DFT results

PbFI, substitutional gold on the lead site in a sheet, under +1.5% of biaxial strain in its plane, 1 in 8 by LDA → substitution energy E_sub 3.54 eV
dimagnesium silicate (Mg2SiO4) (No. 164), substitutional nitrogen on the oxygen site (site 2 of 2), 1 in 24 by r2SCAN (remark: doubtful: it includes the strain energy of another functional's geometry) → substitution energy E_sub 5.53 eV
ZnHg2Te3 (No. 1), substitutional antimony on the tellurium site (site 3 of 6), 1 in 12 by PBEsol → substitution energy E_sub 1.03 eV
MgBrI, substitutional sulfur on the iodine site in a sheet, 1 in 12 by SevenNet-0 (machine-learned potential) → substitution energy E_sub 0.98 eV
Na5C3N6 (No. 229), substitutional hydrogen on the carbon site, 1 in 6 by PBE → substitution energy E_sub 6.84 eV
Si4GeSn3 (No. 8), substitutional antimony on the germanium site, 1 in 4 by rVV10 (remark: doubtful: it includes the strain energy of another functional's geometry) → substitution energy E_sub 0.58 eV
MoNbS2Se2 (No. 187), substitutional indium on the niobium site, 1 in 4 by RPBE (remark: doubtful: it includes the strain energy of another functional's geometry) → substitution energy E_sub 3.90 eV
NiFeAs4 (No. 166), substitutional phosphorus on the arsenic site (4-fold site), 1 in 16 by MS2 (remark: doubtful: it includes the strain energy of another functional's geometry) → substitution energy E_sub 0.28 eV
Ag4Br3Cl (No. 221), substitutional zinc on the silver site (next to 4 Br and 2 Cl), 1 in 16 by AM05 (remark: doubtful: it includes the strain energy of another functional's geometry) → substitution energy E_sub 0.40 eV
SnSi3C2Ge2 (No. 156), substitutional antimony on the tin site, 1 in 4 by PET-MAD-S 1.6 (machine-learned potential) → substitution energy E_sub 1.15 eV
C15 V2Zr, substitutional hafnium on the zirconium site, 1 in 8 by PBEsol → substitution energy E_sub -0.06 eV
Al2CS (No. 156), substitutional silicon on the aluminum site (4-fold site), 1 in 18 by LDA (remark: doubtful: it includes the strain energy of another functional's geometry) → substitution energy E_sub 2.33 eV
InAl2As3 (P3m1), Pb substituting for Al (site 1 of 2), under -1% of biaxial strain in the (0001) plane ({111} on the underlying cubic axes), 1 in 8 by PBEsol → substitution energy E_sub 1.85 eV
ZrHfSe2Te2 (No. 164), substitutional titanium on the hafnium site, 1 in 4 by vdW-DF (remark: doubtful: it includes the strain energy of another functional's geometry) → substitution energy E_sub 0.41 eV
Cd2MgSe3 (No. 4), substitutional antimony on the magnesium site, 1 in 4 by PBE (remark: doubtful: it includes the strain energy of another functional's geometry) → substitution energy E_sub 3.61 eV
Mo2Se3Te (No. 156), substitutional bromine on the selenium site (site 1 of 3), under -3% of biaxial strain in the (0001) plane, 1 in 12 by PET-MAD-S 1.6+D3(BJ) (machine-learned potential) → substitution energy E_sub 0.60 eV
GeSi5 (Pmma), As substituting for Si (site 2 of 5), 1 in 40 by PBEsol → substitution energy E_sub 0.38 eV
Ge2Si3 (C2/m), In substituting for Ge (next to 3 Ge and 1 Si), 1 in 12 by optB88-vdW (remark: doubtful: it includes the strain energy of another functional's geometry) → substitution energy E_sub 0.94 eV
zirconium(III) nitride (ZrN) (No. 139), substitutional hafnium on the zirconium site, under +3% of biaxial strain in the (001) plane, 1 in 16 by SevenNet-0 (machine-learned potential) → substitution energy E_sub -0.16 eV
La2CuAl7 (P4mm), Fe substituting for Cu, 1 in 4 by r2SCAN → substitution energy E_sub 1.28 eV
rutile SnO2 (P42/mnm), In substituting for Sn, 1 in 8 by PBEsol (remark: doubtful: it includes the strain energy of another functional's geometry) → substitution energy E_sub 2.45 eV
HfSiC2 (P63mc), Sb substituting for Si, under +0.8% of biaxial strain in the (0001) plane (on the ordered crystal's own axes), 1 in 8 by PET-OMAD-S (machine-learned potential) → substitution energy E_sub 1.50 eV
Cd3Mg3SSe5 (P3m1), Cl substituting for Se (site 2 of 5), 1 in 20 by PBE (remark: doubtful) → substitution energy E_sub 0.51 eV
Sn3S4Se2 (No. 164), substitutional aluminum on the tin site (next to 6 S), 1 in 12 by LDA (remark: doubtful: it includes the strain energy of another functional's geometry) → substitution energy E_sub -0.75 eV
Si3CGe2 (No. 156), substitutional antimony on the germanium site (site 1 of 2), 1 in 8 by PBE (remark: doubtful: it includes the strain energy of another functional's geometry) → substitution energy E_sub 1.11 eV
Nb2LiNaO6 (No. 146), substitutional barium on the sodium site, 1 in 4 by PBEsol (remark: doubtful) → substitution energy E_sub -0.97 eV
Cr2Nb2CN (No. 99), substitutional zirconium on the niobium site (next to 4 C and 1 N), 1 in 8 by LDA (remark: doubtful: it includes the strain energy of another functional's geometry) → substitution energy E_sub -0.43 eV
Al2In3AsSb4 (No. 8), substitutional silicon on the indium site (site 2 of 3), 1 in 9 by PBEsol+D3 (remark: doubtful: it includes the strain energy of another functional's geometry) → substitution energy E_sub 0.89 eV
PtNiAl3 (P3m1), Mn substituting for Ni, 1 in 6 by PBEsol (remark: doubtful) → substitution energy E_sub 1.66 eV
SnSi3C4 (No. 215), substitutional gallium on the tin site, 1 in 4 by PET-OMat-S (machine-learned potential) → substitution energy E_sub -0.57 eV
Y2PCl3 (No. 123), substitutional silicon on the phosphorus site, 1 in 4 by MACE-MPA-0 (machine-learned potential) → substitution energy E_sub 2.09 eV
ZnSnPAs (Pmm2), Cu substituting for Zn, 1 in 8 by PBE → substitution energy E_sub 0.76 eV